Calculated properties

r2SCAN+rVV10 run on amorphous Si51Sr30Zr19 oxynitride with 19% N (remark: a learned potential made the glass) finished: Cahill-Pohl lower limit to the thermal conductivity at 300 K = 0.96 W/(m K), glass-limit thermal conductivity from Cahill's formula for T ≫ Θ_D = 1.1 W/(m K), longitudinal acoustic velocity = 5.44 km s⁻¹, transverse sound velocity v_t = 3.03 km s⁻¹
r2SCAN+rVV10 run on amorphous B0.301C0.699:H (7 at.% H, ρ = 1.862 g/cm³) (remark: a learned potential made the glass) finished: Cahill-Pohl lower limit to the thermal conductivity at 300 K = 1.7 W/(m K), glass-limit thermal conductivity from Cahill's formula for T ≫ Θ_D = 2.7 W/(m K), longitudinal acoustic velocity = 10.4 km s⁻¹, transverse sound velocity v_t = 6.05 km s⁻¹